Simulation summary

We ran r²SCAN on Rb8SnO6 [P63cm] and found that its formation energy is -1.38 eV atom⁻¹.